Simulation summary

[DFT-r2SCAN] Ta3C (R-3m), dilute Se solute: C-site substitutional solution enthalpy of Se = 2.13 eV, heat of solution of selenium on the carbon sublattice at the solubility limit = 3.76 eV, change in supercell volume on replacing one carbon atom with selenium = 13.6 Å³
[DFT-HSE06] Ti2SnO6 (C2/m): ΔH_f = -2.62 eV/atom
[DFT-HSE06] ordered Hf0.5Ti0.5O2 (P-1): calculated minimum direct band gap = 5.05 eV, calculated E_gap with SO coupling = 4.91 eV; vs experimental value: Hf0.5Ti0.5O2 (orthorhombic, Pbcn): optical gap = 3.42 eV (film, annealed, indirect allowed transition, XPS Hf:Ti 0.38:0.62, optical absorption)
[DFT-r2SCAN] copper(I) tetracyanoborate (P-43m): ΔH_f = 0.21 eV/atom
[DFT-r2SCAN] Pd4AlSi(1 2 1) surface (Pmc2_1): surface energy per unit area = 1.63 J m-2
[DFT-r2SCAN] Lu4HfN5(1 1 0) surface (I4/mmm): surface energy per unit area = 1.38 J m-2
[DFT-r2SCAN] Rh2PtSn4 (R-3m), (10-11) surface: surface energy per unit area = 1.00 J m-2
[G₀W₀@r²SCAN, with the vacuum from r²SCAN] ZrGe2O6 (P-31m), (10-11) surface: G0W0 electron affinity of the most stable surface = 3.38 eV, ionisation energy of the most stable surface (G₀W₀) = 9.27 eV
[DFT-r2SCAN] Zr2O (Pn-3m), spin polarization neglected: D_calc = 5.80 g/cc, atomisation energy per atom = 6.47 eV/atom, density of states at the Fermi level = 1.686 per eV per atom
[DFT-r2SCAN] CuMg30AlO32 (P4/mmm): magnetic moment = 0.00 μ_B/atom
[DFT-r2SCAN] ZnAlAsS (R3m): D_calc = 3.83 g/cc, atomisation energy per atom = 3.32 eV/atom, density of states at the Fermi level = 0.062 per eV per atom
[r²SCAN+rVV10, against HSE06's band edges] thiazyl fluoride trimer (R-3), Sb_S center: donor transition level below the conduction band minimum = 2.89 eV, distance of the deepest charge transition level from the closer band edge = 2.58 eV, photon energy ħω_max at the maximum of the defect emission band = 2.24 eV, classical energy barrier to non-radiative capture at the defect = 1.26 eV
[DFT-r2SCAN] Co25Ru4 (I-43m): rigidity modulus = 81 GPa, modulus of elasticity = 218 GPa
[DFT-r2SCAN] CdZn7O8 (Cm), (001) surface: surface energy per unit area = 1.03 J m-2
[DFT-HSE06] Ruddlesden–Popper SrNd2Al2O7 (remark: 4f levels left out): calculated minimum direct band gap = 5.13 eV, calculated E_gap with SO coupling = 4.73 eV
[DFT-HSE06] magnesium hafnate (R3c): calculated minimum direct band gap = 6.94 eV